DFT results

r²SCAN on HSE06 geometries run on hafnium oxide (Pca2₁), complex formed by Mg replacing Hf and Sc replacing Hf, charge 0, spin 1/2, about C1 symmetry, nucleus: Hf with 7 O at 2.05 to 2.21 Å, 2.16 Å from the atom with the most spin (remark: a lower, rearranged state exists; the electron may be partly the host's own; the isotropic part lacks core polarization) finished: isotropic hyperfine coupling constant of ¹⁷⁷Hf = -18.2 MHz, ¹⁷⁷Hf anisotropic hyperfine parameter b (A∥ = a + 2b) = 0.54 MHz
DD-PBE0 on HSE06 geometries run on ordered Hf₀.₅Zr₀.₅O₂ (Pc), complex formed by Mg replacing Hf and Si replacing Hf, polar orthorhombic phase, Hf and Zr in alternate (001) planes, charge -1, spin 1/2, about C1 symmetry, nucleus: Hf with 7 O at 2.08 to 2.22 Å, 3.51 Å from the atom with the most spin (remark: this charge is never the stable one; the isotropic part lacks core polarization) finished: isotropic hyperfine coupling constant of ¹⁷⁷Hf = -7.06 MHz, ¹⁷⁷Hf anisotropic hyperfine parameter b (A∥ = a + 2b) = 0.19 MHz